First-principles data

When Na2PbIn2O6 in C2/m is calculated with DFT (r2SCAN), the shear modulus is 43 GPa and the Young's modulus is 110 GPa.